DFT (r2SCAN) run on amorphous InGaZnO4, O atom (bonded to 3 In and 1 Zn; 2.62 Å from the defect) at interstitial H (charge -1; as H on metal; nearest metals Ga at 1.6 Å, In at 2.1 Å, In at 2.7 Å, Zn at 3.3 Å and In at 3.4 Å) (remark: such values missed their lab check; a learned potential made the glass; usually not the lowest form at this charge) finished: ¹⁷O NMR quadrupolar coupling parameter C_Q = 2.67 MHz, EFG asymmetry parameter η = 0.89